Simulation summary

| crystal | space group | system | theory | isotropic on-site force constant of Fe [eV/Å²] |
|---|---|---|---|---|
| zinc-blende GaSb | F-43m | Fe on Ga's site, charge -1, 4 unpaired electrons | r2SCAN meta-GGA | 7.7 |